Calculated properties

triclinic Al₂In₅Sb₇ [P1] was studied in HSE06, where its calculated widest gap near the Fermi level equals 0.707 eV and its calculated gap between filled and empty levels equals 0.707 eV.
A Si-for-P substitution (Si_P) in monoclinic As₃PSn₂Zn₂ [C2] (1 in 4) was studied in SCAN+rVV10 (remark: doubtful: it includes the strain energy of another functional's geometry), where its substitution energy equals 1.4 eV.
Within HSE06, Cr substituting for V in Mg2VO4 [Fd-3m] (1 in 4) is found to have a density of states within about 0.4 eV of the Fermi level of 0.000 states/eV per atom, a net spin moment of the cell of 5 μB and a largest spin moment on one atom of 1.710 μB.
Within HSE06, an Al-for-Hg substitution (Al_Hg) (4-fold site) in tetragonal Cs₅Hg₁₉ [I4/m] (1 in 19) is found to have a density of states within about 0.4 eV of the Fermi level of 0.389 states/eV per atom.
Within PBEsol, orthorhombic Pd₃Sr₂ (110) [Cmce] (7.2 Å film) is found to have a work function of 3.3 eV.
BaMg2AgGa [I4mm] was studied in vdW-DF2 (remark: doubtful: it includes the strain energy of another functional's geometry), where its energy of formation equals -0.3 eV per atom.
Within r2SCAN, the (110) surface of VS [Pnma] (4.1 Å film) is found to have a mean distance to the nearest neighbour of 2.259 Å, a distance between the film's outermost nuclei of 4.217 Å and a shortest distance between two atoms of 2.229 Å.
Within HSE06, a Pb-for-Sc substitution (Pb_Sc) (site 2 of 2) in monoclinic LaO₁₂Sc₄Y₃ [Pm] (1 in 8) is found to have a calculated widest gap near the Fermi level of 2.197 eV, a calculated gap between filled and empty levels of 0.792 eV, a net spin moment of the cell of 1 μB and a largest spin moment on one atom of 0.221 μB.
VAu7Cu8 [I4/mmm] (middle pair) was studied in LDA (remark: doubtful), where its net spin moment of the cell equals 4.793 μB.
A neutral missing Ge atom (V_Ge) (next to 2 Ge and 2 Si) in tetragonal GeSi [P4̄m2] (64-atom cell) was studied in r²SCAN+rVV10 (remark: doubtful: the moment doesn't fit the electron count, so bands are partly filled on this k-mesh), where its net spin moment of the cell equals 0.750 μB and its largest spin moment on one atom equals 0.121 μB.
A neutral missing Ga atom (V_Ga) (site 2 of 2) in monoclinic CsGaSe₂ [C2] (32-atom cell) was studied in AM05, where its calculated widest gap near the Fermi level equals 1.370 eV and its calculated gap between filled and empty levels equals 0.000 eV.
An Au-for-W substitution (Au_W) in tetragonal tungsten trioxide (WO₃) [P4̄2₁m] (1 in 8) was studied in AM05+U (remark: doubtful), where its net spin moment of the cell equals 0.013 μB and its largest spin moment on one atom equals 0.002 μB.
tetragonal AsO₄Pd [I4₁md] was studied in PBEsol, where its energy of formation equals -0.8 eV per atom.
A 2D slab of tetragonal titanium monotelluride (TiTe) [P4/nmm] (3 layers) was studied in r²SCAN+D3(BJ), where its cleavage energy equals 0.7 J/m².
A Bi-for-Sn substitution (Bi_Sn) in hexagonal RhSnZr [P6̄2c] (1 in 12) was studied in SevenNet-0 (machine-learned potential), where its substitution energy equals 0.8 eV.
Within HSE06, AgZn5 [P-62m] is found to have a density of states within about 0.4 eV of the Fermi level of 0.153 states/eV per atom.